DFT results

## exchange reaction C6H6O + [SiO(OH)3]⁻ ⇌ H2O + [SiO(C6H5O)(OH)2]⁻ in aq. solution, ligand, in any protonation state: phenolate
PBE0-D3(BJ)/SMD//B3LYP-D4 with 12 explicit outer waters results
remark: not checked against measurements, and ωB97M-V/SMD's mean absolute error on binding constants is 2.5 log units
log10(Keq) at T = 25 °C: -1.7

## reaction [RuO(OH)4] + C6H8O7 ⇌ [RuO2(C6H6O7)(H2O)] + 2 H2O in aqueous solution, ligand, in any protonation state: citrate
PBE0-D3(BJ)/SMD//B3LYP-D4 with no outer waters results
remark: not checked against measurements, and ωB97M-V/SMD's mean absolute error on binding constants is 9.3 log units
log10(Keq) at T = 25 °C: 2.6